Within LAK on r2SCAN geometries, a Zn atom (bonded to 5 O; to 4 O without the defect; 2.84 Å from the defect) at interstitial H (charge -1; as a hydroxyl; nearest metals Ga at 2.5 Å, Zn at 2.6 Å, Zn at 2.8 Å, Zn at 2.8 Å and Ga at 3.1 Å) in non-crystalline Ga-Zn oxide of metal composition Ga:Zn = 1:1 (remark: such values missed their lab check; a learned potential made the glass; metals trap two of the electrons; includes a lasting rearrangement of the glass; the sign means little, as η is near 1) is found to have a ⁶⁷Zn NMR quadrupolar coupling parameter C_Q of 22.9 MHz.

Within DFT (r2SCAN), Ga-substituted cubic ZnS (F-43m) ([Ga] = 4.0×10²⁰ cm⁻³, 1.56% of Zn sites) (neutral impurities periodically arranged on sites of -43m symmetry, cell dimensions from r2SCAN for the undoped crystal) (remark: not checked against measurements) is found to have a ⟨dNN⟩ around Ga of 2.454 angstrom, a distance of Ga from the ideal lattice position of 0.00 angstrom, a magnetic moment per dopant atom of 0.93 Bohr magnetons and an avg. NN bond length of the replaced host atom (undoped) of 2.334 angstrom.

Within RPBE on r2SCAN geometries, a titanium substitutional on silicon (TiSi) in Ni3Si (Pm-3m) (Δμi ≤ 0 and vacancy E_f ≥ 0 as the only bounds on the rich limits, no limits from other compounds) (remark: not checked against measurements) is found to have a Ti impurity formation energy in the Ni-rich limit, referenced to bulk Ti of -1.61 eV and a Ti impurity formation energy in the Si-rich limit, referenced to bulk Ti of 0.09 eV.

Within rev-vdW-DF2, the conversion of adsorbed Cu(acac)2 into adsorbed Cu(acac) plus adsorbed acac on Al-terminated θ-CuAl2(001) covered beforehand with 1.6 CH3CH(CH2)CH3 per nm² (1.83 nm² cell, acac: acetylacetonate) (remark: this method missed its lab check on clean surfaces' barriers; the surface itself rearranges; counts from the reactant's rearranged layer; the clean surface's value is doubtful; it binds differently on the clean surface) is found to have a TS energy shift, covered minus clean surface, gas-referenced of -0.70 eV.

gaseous PdCl2(tmeda) (name: dichloro(tetramethylethylenediamine)palladium) was studied in G0W0@ωB97X-D3(BJ)//ωB97X-D3(BJ) (remark: not checked against measurements), where its ionization energy of occupied level 7, counted from the highest, degenerate levels grouped equals 11.3 eV, its ionization energy of occupied level 8, counted from the highest, degenerate levels grouped equals 12.3 eV, its ionization energy of occupied level 9, counted from the highest, degenerate levels grouped equals 13.5 eV, its ionization energy of occupied level 10, counted from the highest, degenerate levels grouped equals 13.9 eV, its ionization energy of occupied level 11, counted from the highest, degenerate levels grouped equals 14.1 eV and its ionization energy of occupied level 12, counted from the highest, degenerate levels grouped equals 14.5 eV.

Within DFT (r2SCAN), a Zn atom (bonded to 3 O; to 4 O without the defect; 3.95 Å from the defect) at interstitial H (charge -1; as a hydroxyl; nearest metals Zn at 2.6 Å, In at 2.7 Å, Ga at 2.8 Å, In at 2.9 Å and In at 2.9 Å) in non-crystalline In–Ga–Zn oxide with [In]:[Ga]:[Zn] = 5:1:6 (remark: not checked against measurements; a learned potential made the glass; it may ionize in a larger cell; metals trap two of the electrons, and in HSE06 such forms are almost never as stable as charge +1; without the cell's charged background, about 0.2 eV higher per unit of positive charge; with the core hole its sign may differ) is found to have an initial-state Zn 1s core-level shift (CLS) from the mean Zn binding energy in the defect-free film of 0.71 eV and an initial-state Zn 1s core-level binding energy shift relative to the same atom in the defect-free structure of 0.27 eV.

Within DFT (r2SCAN), a cobalt substitutional on titanium (CoTi) in anatase O2Ti (I4_1/amd) (total magnetic moment 3 μB for q = 0 and 4 μB for q = -1, metastable configuration at q = 0) (remark: the same atoms are lower as another defect; a lower electronic state was found; the carrier changes its orbital on the way; such barriers missed their lab check, and real ones can be far lower) is found to have a classical barrier to electron trapping by the defect in charge state 0, from configuration-coordinate curves of 0.15 eV and a non-radiative electron-capture barrier by Marcus theory, starting from charge state 0 of 0.13 eV.

Within DFT (r2SCAN), an unsupported (010) film with a thickness of 1.24 nm, made of Si2Ti (Fddd) (a < b < c, 18 atomic layers thick, both surfaces Si-terminated and cut 0.72 Å above the next Ti layer, ordered N adlayer of 4.9 atoms/nm² on the top surface, transport along [10-1] at 300 K) (remark: not checked against measurements; partly reconstructed from the ideal cut) is found to have a ballistic conductance per unit width of 5.57 G₀/nm, an area-specific ballistic conductance G_bal/A of 0.350 ×10¹⁵ S/m², a ballistic G/A as a fraction of the bulk value of 0.600, a σ/σ_bulk (same constant τ) of 0.439 and a ballistic conductance ratio G/G_clean (same crystallographic direction) of 0.757.

Within DFT (r2SCAN), an O atom (neighbours Ga at 1.78 Å (which has 4 O), Ga at 1.86 Å (5 O); 2.41 Å from the defect) at an O vacancy (charge +2; the missing O was bonded to 3 Ga; nearest metals Ga at 1.9 Å, Ga at 2.2 Å, Ga at 2.8 Å, Ga at 3.0 Å and Ga at 3.3 Å) in amorphous In-Ga oxide (In:Ga = 1:5) (remark: such values missed their lab check; a learned potential made the glass; includes a lasting rearrangement of the glass) is found to have a C_Q (e²qQ/h) of ¹⁷O of 4.28 MHz and a ηQ of 0.62.

Within PBEsol on r2SCAN geometries, calcium diffusion via vacancies in CMo (P-6m2) (substitutional on the Mo site, paired with V_Mo) (remark: the same calculation in r2SCAN missed its lab check) is found to have a Q at fixed vacancy concentration of 2.47 eV.

Within RPBE//rev-vdW-DF2, Al/Ru-terminated RuAl(110): AlH(N(CH3)2)* -> AlH* + N(CH3)2* (remark: this method puts whole depositions too far uphill) is found to have a reaction energy at infinite separation of the adsorbed species of 1.37 eV.

An arsenic substitutional on germanium (AsGe) in tetragonal GeO2 (charge 0, spin 1/2, about D2h symmetry, nucleus: Ge with 6 O at 1.87 to 1.92 Å, 2.9 Å from the atom with the most spin, mean of 2 alike) was studied in DD-PBE0 on HSE06 geometries (remark: this charge is never the stable one), where its ∫(ρ↑ − ρ↓) dV over the atom's Voronoi cell equals 0.006 electrons.

Cr on Al's site in Ga7AlAs8 (F-43m) (an ordered alloy) was studied in DFT (r2SCAN), where its number of unpaired electrons in the +1 charge state equals 2, its number of unpaired electrons in the 0 charge state equals 3, its number of unpaired electrons in the -1 charge state equals 4, its Cr local moment for q = +1 (PAW sphere) equals 2.62 Bohr magnetons, its Cr local moment for q = 0 (PAW sphere) equals 2.96 Bohr magnetons and its Cr local moment for q = -1 (PAW sphere) equals 3.25 Bohr magnetons.

Within LAK ΔSCF on r2SCAN geometries, an O atom (neighbours Ga at 1.79 Å (which has 4 O), Zn at 1.94 Å (4 O), In at 2.23 Å (4 O); 3.48 Å from the defect) at an O vacancy holding one H (charge -1; as H on metal; the missing O was bonded to 2 In, 1 Ga and 1 Zn; nearest metals Ga at 1.8 Å, In at 2.1 Å, In at 2.2 Å, Zn at 2.2 Å and In at 3.5 Å) in non-crystalline In–Ga–Zn oxide with [In]:[Ga]:[Zn] = 5:1:3 (remark: not checked against measurements; a learned potential made the glass; it may ionize in a larger cell; metals trap two of the electrons, and in HSE06 such forms are almost never as stable as charge +1; without the cell's charged background, about 0.2 eV higher per unit of positive charge) is found to have a ΔEB(O 1s) with respect to the pristine-film O average of -0.34 eV.

Within rev-vdW-DF2//r2SCAN+rVV10, the etch step XeF2(g) → F (on 1 Si) + XeF (on 1 C) (XeF2 breaking its Xe-F bond) on bare (11-20)-oriented 4H-SiC (1.07 nm² surface cell) (remark: not checked against measurements) is found to have a ΔE_rxn (separated reactants → product) of -3.90 eV.

The vacancy–fluorine complex (Va_{Ge}–F_{i}) in diamond-cubic Ge (Fd-3m) (at the measured lattice, charge -1, C1 but nearly Cs symmetry, atom: the defect's F, with 1 Ge as neighbours) was studied in DFT (r2SCAN) (remark: the ground state's spin is unsure; a nearby empty level may soften the modes too much; another spin is lower in r2SCAN), where its maximum eigenvalue of the atom's 3×3 on-site Hessian block (all other atoms frozen) equals 18.7 eV/Å², its on-site IFC (intermediate axis, other atoms fixed) equals 0.88 eV/Å² and its on-site force constant along the softest direction (all other atoms fixed) equals 0.74 eV/Å².